Relaxed structures from a DFT study of Al on Ga's site at the As core of the 90° Shockley partial in GaAs (F-43m)

They can include metastable forms and reference structures, such as a clean host or a free molecule. Learned potentials proposed many of the starting structures, and made any amorphous part.

The defect in the dipole's cell (AlAs288Ga287, charge -3, net moment 1 μB), relaxed in r2SCAN:
576
Lattice="19.6274 -19.6999 0.0151 21.968 19.6999 -0.0305 0 0 16.0337" pbc="T T T"
As 20.426 -16.834 0.014
Ga 22.713 -16 0.013
As 15.65 -13.572 0.009
As 22.617 -13.542 0.008
Ga 17.97 -12.737 0.011
As 10.974 -10.285 0.015
As 17.955 -10.272 0.008
Ga 20.275 -9.447 0.005
As 20.316 -6.988 0.006
Ga 15.697 -6.154 0
Ga 22.633 -6.157 0.001
Ga 29.497 -6.195 0.003
Ga 8.601 -6.122 0.015
As 29.558 -3.764 0.003
As 36.235 -3.787 0.027
As 8.511 -3.663 0.017
As 22.749 -3.702 0.003
Ga 3.821 -2.868 0.014
Ga 18.187 -2.879 0.001
Ga 25.068 -2.867 -0.004
As 38.189 -0.452 -0.014
As 18.522 -0.433 0.001
As 25.343 -0.418 -0.001
Ga 35.815 0.28 0.041
Ga 1.131 0.408 0.025
As 35.386 2.75 -0.006
As 21.13 2.863 -0.003
As 28.107 2.855 0.003
As 14.353 3.003 -0.01
Ga 30.518 3.615 0.038
Ga 16.637 3.749 -0.002
Ga 23.464 3.697 -0.001
Ga 37.69 3.658 -0.017
As 30.571 6.103 0.018
As 16.708 6.183 -0.001
As 23.579 6.155 -0.004
Ga 32.922 6.91 -0.008
Ga 19.004 6.989 -0.007
Ga 25.91 6.974 0.001
As 19.026 9.433 -0.007
As 25.947 9.436 -0.005
Ga 14.433 10.221 0.011
Ga 21.324 10.261 -0.012
Ga 28.274 10.258 0.003
As 14.408 12.649 0.038
As 21.289 12.712 -0.015
As 28.251 12.723 -0.01
Ga 16.687 13.486 0.001
Ga 23.589 13.54 -0.016
As 23.49 15.993 -0.023
Ga 18.851 16.798 -0.013
Ga 31.842 -2.937 0.069
As 32.231 -0.558 0.137
As 3.473 -0.416 0.081
Ga 7.918 0.401 0.058
Ga 13.883 0.621 0.273
Ga 11.642 0.615 1.305
Ga 12.179 -6.062 1.941
As 12.242 -3.576 1.852
As 28.734 -0.459 1.95
As 10.964 2.937 1.895
Ga 8.702 7.029 1.943
As 16.961 -16.84 2.008
Ga 19.26 -16.003 2.015
As 19.158 -13.546 2.011
As 26.045 -13.498 1.988
Ga 14.451 -12.774 2.016
Ga 21.462 -12.722 2.009
As 14.459 -10.283 2.008
As 21.433 -10.265 2.007
As 28.31 -10.241 1.983
Ga 30.622 -9.477 1.992
Ga 9.818 -9.407 2.023
Ga 16.79 -9.449 2.015
Ga 23.735 -9.431 2.006
As 30.619 -7.054 1.992
As 16.835 -6.977 2.019
As 23.766 -6.981 2.005
As 9.831 -6.909 2.013
Ga 19.172 -6.162 2.013
Ga 26.074 -6.164 1.997
As 5.037 -3.669 2.026
As 19.298 -3.701 2.021
As 26.165 -3.715 1.996
Ga 21.636 -2.866 2.011
Ga 28.472 -2.906 1.991
Ga 35.134 -2.87 2.024
Ga 14.683 -2.816 1.98
As 34.648 -0.498 2.009
As 21.909 -0.414 2.021
Ga 17.493 0.403 2.033
Ga 24.244 0.427 2.001
Ga 39.307 0.404 1.973
As 31.694 2.725 2.047
As 4.237 2.873 2.002
As 17.708 2.861 2.002
As 24.604 2.873 2.008
Ga 34.14 3.511 2.003
Ga 20.012 3.691 2.006
Ga 26.98 3.683 2.018
Ga 6.489 3.76 1.961
Ga 13.206 3.828 1.967
As 34.091 6.035 1.993
As 20.125 6.147 1.998
As 13.266 6.246 1.996
As 27.071 6.15 2.01
Ga 29.429 6.938 2.032
Ga 15.573 6.989 2.002
Ga 22.435 6.981 2
As 15.584 9.421 2.008
As 22.475 9.439 1.995
As 29.458 9.429 2.008
Ga 17.876 10.239 2
Ga 24.789 10.27 1.997
As 17.845 12.678 1.999
As 24.768 12.731 1.992
Ga 20.125 13.522 1.99
Ga 27.085 13.569 1.997
As 20.028 15.969 1.982
Ga 22.301 16.81 1.98
As 21.999 19.267 1.986
Ga 32.897 -6.215 2.058
As 32.88 -3.789 2.107
Ga 7.355 -2.792 2.064
As 15.202 -0.404 2.062
Ga 31.11 0.276 2.136
Ga 4.665 0.425 2.068
As 7.048 -0.336 2.204
As 11.751 -0.362 3.632
Ga 11.193 -2.754 3.913
Ga 27.674 0.379 3.944
Ga 35.924 0.367 3.855
Ga 9.853 3.814 3.925
As 9.844 6.246 3.939
As 20.432 -16.828 4.021
Ga 22.721 -15.997 4.023
As 15.679 -13.551 4.015
As 22.614 -13.544 4.015
Ga 17.993 -12.725 4.016
Ga 24.904 -12.715 4.007
As 10.979 -10.279 4.022
As 17.97 -10.264 4.014
As 24.866 -10.269 4.006
Ga 27.163 -9.461 3.993
Ga 13.301 -9.404 4.003
Ga 20.287 -9.443 4.012
As 20.328 -6.986 4.012
As 27.166 -7.03 4
As 13.322 -6.91 3.983
Ga 29.477 -6.3 3.994
Ga 22.643 -6.152 4.009
Ga 15.677 -6.119 4.022
Ga 8.679 -6.008 4.024
As 29.48 -3.893 3.979
As 36.263 -3.764 4.003
As 15.773 -3.651 4.034
As 22.763 -3.698 4.009
As 8.707 -3.498 4.031
Ga 3.799 -2.876 4.019
Ga 18.156 -2.858 4.025
Ga 25.083 -2.87 4.001
As 3.467 -0.42 4.021
As 25.348 -0.42 4
As 38.261 -0.435 3.993
Ga 1.147 0.417 4.004
Ga 14.047 0.396 4.049
As 28.145 2.819 4.018
As 35.441 2.816 3.997
As 14.275 2.872 3.956
As 21.137 2.867 4.012
As 7.571 3.005 3.992
Ga 16.573 3.679 3.999
Ga 23.47 3.704 4.01
Ga 37.743 3.686 3.983
As 16.679 6.132 4.001
As 30.596 6.064 4.043
As 23.587 6.166 4.004
Ga 32.938 6.919 3.996
Ga 12.136 7.035 3.998
Ga 18.979 6.956 4.001
Ga 25.92 6.994 4.006
As 19.016 9.405 3.998
As 12.132 9.46 4
As 25.968 9.463 4
Ga 14.441 10.225 4.01
Ga 21.312 10.248 3.999
Ga 28.302 10.302 4.002
As 14.425 12.652 4.021
As 21.284 12.7 3.993
As 28.311 12.787 3.995
Ga 16.701 13.499 4.001
Ga 23.581 13.532 3.994
As 23.476 15.985 3.988
Ga 18.885 16.809 3.989
Ga 31.714 -3.023 4.126
As 18.493 -0.413 4.091
Ga 20.834 0.416 4.053
Ga 30.591 3.554 4.065
Ga 8.078 0.616 4.291
As 31.232 -0.621 4.566
Ga 10.312 0.609 5.328
As 28.953 -0.591 5.78
As 34.912 -0.464 5.886
As 10.936 2.934 5.906
As 16.967 -16.831 6.029
Ga 19.268 -16.001 6.031
As 19.162 -13.542 6.025
As 26.042 -13.495 6.026
Ga 14.502 -12.72 6.018
Ga 21.466 -12.721 6.023
As 21.434 -10.264 6.019
As 14.483 -10.247 6.006
As 28.312 -10.244 5.998
Ga 30.615 -9.456 6.021
Ga 9.819 -9.405 6.024
Ga 16.812 -9.433 6.017
Ga 23.736 -9.432 6.01
As 16.854 -6.971 6.012
As 23.767 -6.983 6.013
As 30.615 -7.03 6.023
As 9.83 -6.91 6.026
Ga 32.92 -6.267 6.044
Ga 19.189 -6.157 6.016
Ga 26.076 -6.178 6.008
Ga 12.176 -6.061 6.007
As 5.012 -3.696 6.016
As 19.319 -3.701 6.014
As 26.16 -3.733 6.009
As 12.228 -3.571 6.006
Ga 28.471 -2.984 5.971
Ga 21.658 -2.866 6.017
Ga 35.117 -2.928 5.986
Ga 7.316 -2.811 6.015
As 21.982 -0.419 6.03
Ga 24.311 0.429 6.021
Ga 39.353 0.42 5.988
As 4.229 2.88 6.019
As 17.681 2.859 6.012
As 24.617 2.879 6.011
Ga 13.226 3.725 5.969
Ga 19.999 3.683 6.008
Ga 26.985 3.687 5.994
Ga 34.252 3.658 6.014
Ga 6.492 3.763 6.022
As 20.117 6.141 6.006
As 34.153 6.132 6.004
As 13.252 6.174 5.988
As 27.076 6.155 6.006
Ga 8.706 7.018 5.962
Ga 15.553 6.964 6.001
Ga 22.428 6.976 6.004
Ga 29.427 6.957 6.016
As 15.578 9.401 6.006
As 22.47 9.433 6.002
As 29.457 9.442 6.006
Ga 17.874 10.222 5.999
Ga 24.784 10.261 6.001
As 17.853 12.662 5.991
As 24.759 12.718 5.997
Ga 20.132 13.522 5.999
Ga 27.073 13.551 5.992
As 20.041 15.973 5.993
Ga 22.315 16.82 5.999
As 22.058 19.283 6.006
As 32.893 -3.843 6.079
Ga 14.637 -2.786 6.06
As 6.764 -0.399 6.096
Ga 4.484 0.416 6.062
Ga 17.304 0.415 6.083
As 31.922 2.789 6.086
As 14.914 -0.334 6.204
Ga 32.64 0.391 6.278
As 10.205 -0.386 7.635
Ga 10.818 -2.776 7.913
Ga 27.943 0.408 7.933
Ga 35.953 0.357 7.903
Ga 9.867 3.783 7.927
As 20.431 -16.828 8.043
Ga 22.718 -15.994 8.037
As 15.674 -13.547 8.031
As 22.622 -13.535 8.029
Ga 17.991 -12.721 8.032
Ga 24.902 -12.669 8.019
As 10.981 -10.265 8.033
As 17.968 -10.257 8.027
As 24.881 -10.226 8.017
Ga 13.313 -9.428 8.015
Ga 20.288 -9.436 8.025
Ga 27.186 -9.417 8.003
As 13.355 -6.952 7.991
As 20.33 -6.977 8.025
As 27.214 -6.972 8.014
Ga 29.523 -6.174 8.027
Ga 8.601 -6.12 8.032
Ga 15.703 -6.147 8.019
Ga 22.651 -6.147 8.022
As 36.259 -3.802 7.975
As 8.51 -3.662 8.036
As 15.831 -3.689 8.015
As 22.782 -3.689 8.022
As 29.584 -3.725 8.019
Ga 3.827 -2.867 8.038
Ga 18.191 -2.873 8.022
Ga 25.112 -2.854 8.016
As 18.527 -0.428 8.022
As 25.521 -0.415 7.962
As 38.267 -0.443 7.988
Ga 20.852 0.415 8.012
As 35.441 2.803 8.021
As 7.626 2.885 8.002
As 21.131 2.866 8.013
As 28.189 2.858 7.975
As 14.35 3.003 8.007
Ga 30.606 3.607 8.042
Ga 23.465 3.702 8.007
Ga 37.746 3.687 8.015
Ga 16.632 3.753 8.014
As 30.6 6.101 8.012
As 9.837 6.218 7.962
As 16.705 6.186 8.011
As 23.577 6.16 8.009
Ga 32.942 6.938 8.009
Ga 12.133 7.001 7.991
Ga 19.001 6.989 8.01
Ga 25.909 6.976 8.006
As 12.13 9.432 8.001
As 19.027 9.431 8.008
As 25.947 9.439 8.007
Ga 14.44 10.2 8.012
Ga 21.324 10.261 8.007
Ga 28.273 10.263 8.008
As 14.425 12.625 8.028
As 21.293 12.711 8.005
As 28.25 12.728 8.003
Ga 16.705 13.464 7.987
Ga 23.593 13.541 8.005
As 23.496 15.994 8.004
Ga 18.875 16.793 7.992
Ga 31.913 -3.017 8.145
As 3.488 -0.414 8.114
Ga 1.155 0.417 8.072
Ga 7.916 0.402 8.078
Ga 13.877 0.621 8.291
As 32.477 -0.628 8.542
Ga 11.639 0.615 9.323
As 34.735 -0.635 9.76
As 12.242 -3.574 9.87
As 10.962 2.937 9.912
As 16.964 -16.838 10.048
Ga 19.266 -15.999 10.047
As 19.16 -13.543 10.036
As 26.045 -13.496 10.008
Ga 14.457 -12.768 10.036
Ga 21.465 -12.717 10.032
As 14.462 -10.278 10.027
As 21.44 -10.259 10.027
As 28.306 -10.239 10.005
Ga 30.611 -9.471 10.02
Ga 9.819 -9.402 10.042
Ga 16.794 -9.445 10.033
Ga 23.743 -9.421 10.026
As 16.84 -6.974 10.037
As 23.784 -6.969 10.024
As 30.608 -7.045 10.03
As 9.832 -6.906 10.032
Ga 19.178 -6.157 10.03
Ga 12.18 -6.059 9.961
Ga 26.094 -6.145 10.019
As 5.038 -3.672 10.048
As 19.311 -3.697 10.036
As 26.207 -3.693 10.021
Ga 35.129 -3.05 9.988
Ga 21.654 -2.859 10.023
Ga 28.527 -2.888 10.038
Ga 14.682 -2.814 9.997
As 21.973 -0.412 10.011
As 28.866 -0.443 10.015
Ga 17.49 0.408 10.048
Ga 24.341 0.42 9.972
Ga 39.283 0.407 10.024
As 4.24 2.874 10.025
As 17.707 2.866 10.018
As 24.623 2.873 9.998
Ga 34.128 3.531 10.022
Ga 20.012 3.696 10.019
Ga 26.995 3.673 9.995
Ga 6.49 3.762 9.982
Ga 13.204 3.827 9.985
As 34.095 6.048 10.01
As 27.079 6.145 10
As 13.266 6.245 10.013
As 20.123 6.151 10.016
Ga 8.7 7.03 9.963
Ga 15.573 6.986 10.018
Ga 22.434 6.982 10.015
Ga 29.428 6.956 10.016
As 15.584 9.416 10.022
As 22.474 9.44 10.014
As 29.458 9.441 10.009
Ga 17.876 10.236 10.012
Ga 24.789 10.268 10.013
As 17.843 12.676 10.007
As 24.769 12.729 10.012
Ga 20.124 13.52 10.007
Ga 27.086 13.567 10.015
As 20.024 15.968 10.001
Ga 22.297 16.812 10.002
As 21.982 19.268 10.015
Ga 32.919 -6.329 10.069
As 32.898 -3.931 10.142
Ga 7.356 -2.793 10.084
As 15.201 -0.402 10.077
Ga 4.67 0.426 10.099
As 31.684 2.787 10.095
As 7.052 -0.336 10.227
Ga 31.183 0.36 10.338
As 11.751 -0.362 11.65
Ga 11.194 -2.754 11.931
Ga 9.854 3.812 11.943
As 20.436 -16.83 12.046
Ga 22.725 -15.993 12.045
As 15.646 -13.587 12.038
As 22.619 -13.538 12.035
Ga 17.969 -12.746 12.038
Ga 24.91 -12.702 12.026
As 10.978 -10.283 12.041
As 17.959 -10.28 12.032
As 24.879 -10.25 12.026
Ga 13.297 -9.409 12.024
Ga 20.279 -9.45 12.03
Ga 27.177 -9.427 12.015
As 20.328 -6.99 12.028
As 27.199 -6.985 12.024
As 13.322 -6.914 12.001
Ga 29.505 -6.197 12.036
Ga 15.676 -6.121 12.039
Ga 22.645 -6.149 12.025
Ga 8.679 -6.009 12.043
As 29.567 -3.762 12.045
As 36.25 -3.791 12.026
As 15.775 -3.652 12.048
As 22.776 -3.695 12.022
As 8.708 -3.5 12.049
Ga 3.793 -2.878 12.039
Ga 18.157 -2.857 12.034
Ga 25.1 -2.859 12.022
As 38.095 -0.452 11.963
As 3.454 -0.423 12.043
As 25.387 -0.41 12.004
Ga 35.653 0.292 11.998
Ga 1.128 0.412 12.033
Ga 20.853 0.414 12.038
Ga 27.72 0.423 11.993
As 35.358 2.762 12.02
As 14.278 2.872 11.972
As 21.144 2.866 12.018
As 28.114 2.864 12.022
As 7.573 3.002 12.01
Ga 37.69 3.641 12.014
Ga 16.574 3.683 12.016
Ga 23.48 3.696 12.011
As 16.678 6.137 12.022
As 30.568 6.13 12.039
As 9.844 6.242 11.957
As 23.592 6.16 12.013
Ga 32.928 6.913 12.023
Ga 12.134 7.03 12.014
Ga 18.979 6.962 12.02
Ga 25.926 6.984 12.01
As 19.011 9.413 12.019
As 12.13 9.453 12.017
As 25.97 9.455 12.011
Ga 14.445 10.198 12.035
Ga 21.31 10.248 12.017
Ga 28.303 10.298 12.015
As 21.277 12.701 12.015
As 28.312 12.783 12.011
Ga 16.696 13.477 12.014
Ga 23.576 13.529 12.012
As 23.468 15.983 12.009
Ga 18.859 16.806 11.999
Ga 31.85 -2.941 12.132
As 18.506 -0.412 12.091
Ga 14.048 0.396 12.065
Ga 30.515 3.656 12.084
As 14.43 12.613 12.058
As 32.304 -0.569 12.26
Ga 8.082 0.615 12.311
Ga 10.315 0.608 13.347
As 10.939 2.933 13.923
As 16.939 -16.853 14.043
Ga 19.246 -16.015 14.044
As 19.149 -13.555 14.042
As 26.041 -13.497 14.042
Ga 14.439 -12.785 14.038
Ga 21.457 -12.726 14.039
As 14.456 -10.293 14.022
As 21.431 -10.267 14.036
As 28.308 -10.247 14.014
Ga 16.788 -9.461 14.033
Ga 30.608 -9.459 14.032
Ga 9.818 -9.41 14.043
Ga 23.734 -9.427 14.026
As 16.842 -6.992 14.027
As 23.77 -6.975 14.03
As 30.608 -7.038 14.039
As 9.83 -6.913 14.044
Ga 19.176 -6.169 14.029
Ga 26.079 -6.151 14.026
Ga 12.175 -6.063 14.024
As 5.012 -3.702 14.031
As 19.309 -3.711 14.025
As 26.18 -3.702 14.032
As 12.23 -3.573 14.022
Ga 35.132 -2.966 14.043
Ga 21.648 -2.873 14.024
Ga 28.491 -2.886 14.038
Ga 7.315 -2.813 14.031
As 21.962 -0.424 14.028
As 28.745 -0.442 14.014
Ga 24.282 0.427 14.013
Ga 39.231 0.384 13.989
As 4.234 2.877 14.035
As 17.687 2.859 14.026
As 24.602 2.876 14.025
Ga 34.081 3.487 14.044
Ga 13.229 3.723 13.986
Ga 20.007 3.681 14.02
Ga 26.962 3.698 14.029
Ga 6.494 3.763 14.038
As 34.081 6.02 14.023
As 20.12 6.14 14.021
As 13.254 6.171 14.003
As 27.066 6.162 14.025
Ga 8.704 7.016 13.976
Ga 15.555 6.965 14.027
Ga 22.435 6.969 14.018
Ga 29.415 6.97 14.045
As 15.576 9.402 14.042
As 22.471 9.428 14.018
As 29.452 9.449 14.028
Ga 17.868 10.233 14.024
Ga 24.787 10.253 14.016
As 17.836 12.675 14.026
As 24.758 12.712 14.012
Ga 20.116 13.527 14.017
Ga 27.072 13.543 14.01
As 20.015 15.978 14.012
Ga 22.291 16.82 14.012
As 21.98 19.278 14.005
Ga 32.91 -6.28 14.071
As 32.898 -3.881 14.11
Ga 14.639 -2.787 14.075
As 34.726 -0.58 14.053
As 6.764 -0.402 14.112
Ga 4.484 0.413 14.075
Ga 17.314 0.414 14.09
As 31.641 2.729 14.073
As 14.921 -0.334 14.216
Ga 31.111 0.251 14.173
As 10.207 -0.387 15.652
Ga 10.819 -2.777 15.929
Ga 9.869 3.783 15.943
Ga 24.897 -12.676 16.034
As 24.872 -10.235 16.032
Ga 13.303 -9.442 16.028
Ga 27.175 -9.427 16.018
As 13.351 -6.962 16.005
As 27.194 -6.988 16.027
As 15.827 -3.695 16.029
Ga 20.844 0.414 16.022
Al 27.668 0.419 16
As 7.629 2.884 16.017
As 9.838 6.217 15.976
Ga 12.136 6.999 16.003
As 12.132 9.427 16.009
